DFT results

RPBE gives complex of one Al atom on an Cu site and one Cu vacancy in Al₃Cu₂ in P3̄m1 (remark: the same calculation in r2SCAN missed its lab check on diffusion in compounds) a defect formation energy (effective), E_f^eff, for the on-stoichiometry crystal at 300 °C of 1.16 eV. PBEsol gives the Al vacancy on Al/Li-terminated L12 Al3Li(111) (top atoms shifted to the lowest form found in the cut's own cell) (remark: not checked against measurements; its lowest form is Al vacancy plus Li on Al's site plus Al on Li's site; a lower form of the defect may exist; this form of the face wouldn't be stable in equilibrium) an E_f^eff at 300 °C (relative to stoichiometric bulk) of 0.34 eV.